First-principles data

DFT-r2SCAN run on amorphous InGaZnO4 (cooled at 270 K/ps), O atom (bonded to 3 Ga and 1 Zn; 3.33 Å from the defect) at an O vacancy (charge 0; the missing O was bonded to 1 In and 3 Zn; nearest metals In at 1.4 Å, Zn at 1.7 Å, Zn at 2.1 Å, Zn at 2.4 Å and Ga at 3.7 Å) (remark: such values missed their lab check; a learned potential made the glass) finished: nuclear quadrupole coupling constant C_Q of ¹⁷O = -3.03 MHz, EFG tensor asymmetry = 0.47